Bi2LaMg2 (space group P-3m1); r²SCAN+rVV10; interband ε2 (0.5 eV) 5.2; interband ε2 (0.75 eV) 11; interband ε2 (1 eV) 6.9; interband ε2 (1.25 eV) 3.8; interband ε2 (1.5 eV) 4.6; interband ε2 (2 eV) 11
MgNiIrSn (space group F-43m); r2SCAN meta-GGA; interband ε2 (3 eV) 13; interband ε2 (5 eV) 6.2
V2W3 (space group P-1); r2SCAN meta-GGA; interband ε2 (0.5 eV) 89; interband ε2 (0.75 eV) 47; interband ε2 (1 eV) 35; interband ε2 (1.25 eV) 31; interband ε2 (1.5 eV) 29; interband ε2 (2 eV) 24
Ga11Ti4Zn (space group P4mm); r2SCAN meta-GGA; interband ε2 (0.5 eV) 29; interband ε2 (0.75 eV) 30; interband ε2 (1 eV) 32; interband ε2 (1.25 eV) 28; interband ε2 (1.5 eV) 27; interband ε2 (2 eV) 29
CoGa3Rh2 (space group P4/mmm); r2SCAN meta-GGA; interband ε2 (3 eV) 12; interband ε2 (5 eV) 6.1
CaGe2In3La2Pd (space group Amm2); r2SCAN meta-GGA; interband ε2 (0.5 eV) 22; interband ε2 (0.75 eV) 23; interband ε2 (1 eV) 25; interband ε2 (1.25 eV) 27; interband ε2 (1.5 eV) 30; interband ε2 (2 eV) 25
AcAg2Zn3 (space group P6/mmm); r2SCAN meta-GGA; interband ε2 (3 eV) 9.0; interband ε2 (5 eV) 5.2
GaGe3Sr2 (space group Cm); r2SCAN meta-GGA; interband ε2 (0.5 eV) 14; interband ε2 (0.75 eV) 11; interband ε2 (1 eV) 7.6; interband ε2 (1.25 eV) 6.1; interband ε2 (1.5 eV) 7.7; interband ε2 (2 eV) 11